Computed values

According to DFT-r2SCAN, neutral antisite C on the Mo sublattice in C5MoSi2Ta2 in No. 156 (vs. pure elements, 40 atoms/cell) has an energy of formation of 2.54 eV. In experiments on CSi (P63mc), a = 3.08, c = 5.05 Å (2H (wurtzite)). According to DFT-r2SCAN, 2H-CSi in No. 186 has a unit-cell parameter a of 3.075 Å and a c of 5.048 Å. At the r2SCAN+rVV10 level, HfNb2Se6Te2Zr in No. 6 shows a V/N of 24.8 Å³/atom. At the rev-vdW-DF2 level, Sr2Cu6As5 in I4/mmm shows a DOS within ~0.4 eV of E_F of 0.313 states/eV per atom. According to HSEsol, the (100) surface of K2NiF4-type Ca2SiO4 in I4/mmm (5.3 Å film) has an E_vac − E_VBM of 4.81 eV. According to DFT-PBEsol, Ca2LaAg2Ge2 in R-3m has a V/N of 23.7 Å³/atom. According to r2SCAN+SOC, a neutral Ta-on-Sr antisite (site 1 of 2) in Sr3TaTi2O9 in P-3m1 (45-atom cell, from the pure elements) (remark: doubtful: it includes the strain energy of another functional's geometry) has an energy of formation of 6.74 eV. At the DFT (LDA) level, a neutral Al vacancy (4-fold site) in Ba2In5Al3 in P-4m2 (30-atom cell) shows a DOS within ~0.4 eV of E_F of 0.322 states/eV per atom. According to SOGGA, Zr substituting for Sc in ScRhAu2 in I4/mmm (1 in 9) (remark: doubtful: it includes the strain energy of another functional's geometry) has a substitution energy of -0.24 eV. According to SCAN+rVV10, the neutral H interstitial in Al4As7In3 in No. 8 (vs. pure elements, 42 atoms/cell) (remark: doubtful: it includes the strain energy of another functional's geometry) has an energy of formation of 1.58 eV. At the DFT-HSE06 level, La3Sb5Ti in No. 193 shows a DOS within ~0.4 eV of E_F of 0.243 states/eV per atom. At the DFT-r2SCAN level, MgPb3S3Se in No. 8 shows a conduction-band effective mass of 0.26 mₑ. At the DFT-r2SCAN level, Fe replacing Pt in Al2CuPt2 in No. 127 (1 out of 12) shows a unit-cell parameter a of 7.204 Å, a c of 2.811 Å, an average distance from the dopant site to its 11 nearest neighbors of 2.584 Å and a relative change in mean atomic volume of -1.245 %. According to HSEsol, Hg2STe2Zn (100) in No. 119 (10.9 Å slab) has a theoretical minimum direct band gap of 1.199 eV. At the DFT-r2SCAN level, the (010) surface of AgTlS in Pnma (8.7 Å film) shows a surface energy σ of 0.40 J m⁻². At the HISS level, AgAl2Zr2 (100) in No. 127 (9.9 Å slab) shows a DOS within ~0.2 eV of E_F of 0.465 states/eV per atom. According to PET-MAD-S 1.6 (machine-learned potential), Pd2ScY (110) in No. 123 (9.5 Å slab) has a surface energy σ of 1.12 J m⁻². At the DFT-HSE06 level, FeLa2LiO6 in No. 148 (remark: not the ground state) shows a theoretical widest gap in the density of states around E_F of 2.655 eV, a theoretical occupied-unoccupied gap of 2.655 eV and a largest atomic spin magnetic moment of 2.712 μ_B. At the DFT-r2SCAN level, GaNaSi in No. 164 shows a unit-cell parameter a of 4.095 Å and a c of 9.367 Å. According to optB88-vdW, CoPdSi4 in R-3m has a DOS within ~0.2 eV of E_F of 0.182 states/eV per atom. According to DFT-HSE06, Zn replacing Cu in AsCuGeZr in No. 129 (1 out of 8) (remark: doubtful) has a substitution energy of 0.57 eV. According to HSE12, Bi3CuGeSe7 in No. 173 has a theoretical energy gap of 2.12 eV. According to DFT-PBEsol, BrF2HgRb (110) in No. 11 (15.6 Å slab) has a theoretical energy gap of 2.51 eV. At the DFT-PBEsol level, P substituting for N in Zr4AlN2 in Cmcm (25% P) shows a DOS within ~0.4 eV of E_F of 0.421 states/eV per atom.